According to AM05, TaNb2C3 (P-3m1) (on the lattice of TaNb2N3) has a computed band gap of 0.00 eV. At the r2SCAN+rVV10 level, ScSbSeTe$_{2}$ (R3m) ((0001) biaxial strain, ε$_{∥}$ = -3%, ε$_{⊥}$ = 0) shows a computed band gap of 0.00 eV. At the PBE0@PBE level, InGaSe2 (R3m) (-2.4% biaxial strain in the (0001) plane) shows a computed band gap of 2.02 eV. According to HSE03, cubic cesium antimonide has a computed band gap of 1.03 eV. Experiment gives Cs3Sb (Fm-3m) a band gap of 1.6 eV (DO3).